Calculations on bare amorphous HfO2 with r2SCAN+rVV10 (remark: one small patch, and a learned potential made the glass; a thin slab's edges, which may be those of its other face) yield a valence band maximum relative to the vacuum level of -7.07 eV and a conduction band minimum relative to the vacuum level of -2.80 eV.

Calculations on amorphous ternary In-W-O oxide, In:W = 5:1 by atom count with TASK (remark: a learned potential made the glass; not checked against measurements) yield a mean electron effective mass of 0.419 m_e.

Calculations on the reaction Ru(cymene)(chd) → Ru(cymene)* + chd (Ru(cymene)(chd) = (1,3-cyclohexadiene)(p-cymene)ruthenium) on amorphous Al₂O₃ film surface with an areal OH density of 7.2/nm² (1.11 nm² surface unit cell) with r2SCAN+rVV10 (remark: crowded by its periodic images; one patch of a glass that a learned potential made; the saddle may be that of another motion; the slab has a lower form) yield a Bader charge of the reacting O atom at the transition state of -1.44 e and a Bader charge of the reacting Ru atom at the transition state of 0.73 e.

With RPBE + Boltzmann transport, we obtain for D88 pentatitanium trisilicide (remark: the same calculation in r2SCAN missed its lab check) a phonon-limited resistivity at 373 K (along a) of 87.5 μΩ cm, a phonon-limited resistivity at 373 K (along c) of 43.9 μΩ cm and a phonon-limited resistivity at 373 K (averaged over directions) of 65.8 μΩ cm.

With PBE0-D3(BJ), we obtain for the gas-phase reaction Ir(hfac)(CO)2 → Ir(CO)2 + hfac (hfac: hexafluoroacetylacetonato) a Ir-O distance to the leaving ligand in the reactant of 2.032 Å, a total Wiberg-Mayer bond order to the leaving ligand of 0.65, a Bader charge on the leaving ligand in the reactant of -0.66 e and an electronic dissociation energy to unrelaxed fragments of 586 kJ/mol.

With optB88-vdW//rev-vdW-DF2, we obtain for the reaction CoCp(CO)* → Co(CO)* + (Cp)* on Si-terminated CoSi2(111) (remark: the same calculation in rev-vdW-DF2 missed its lab check) an activation barrier from the adsorbed reactant of 0.30 eV.

With HSE06 hybrid DFT, we obtain for wurtzite Al0.75Sc0.25N with Si on 8.33% of the cation sites and C on 8.33% of the anion sites (stress-free, one quasi-random Al32Sc12Si4C4N44 cell) (remark: the same calculation in r2SCAN+rVV10 missed its lab check) an optical permittivity perpendicular to c of 4.82 and an optical permittivity along c of 5.04.

Calculations on Si-O bond breaking by HF (aqueous, SiO_xN_y cluster model SiF₃-OSi(NH₂)₃) (3 added explicit waters, c(etchant) = 1 mol/L, along the associative path) with LC-ωPBE-D3(BJ)/SMD//B3LYP-D4 (remark: this method missed its lab check) yield a Gibbs energy barrier at 25 °C (largest rise from the reactants or any minimum reached first, even off the path) of 38.1 kJ/mol and a log10 of the Eyring rate per bond in s⁻¹ (25 °C, 1 mol/L of etchant) of 6.1.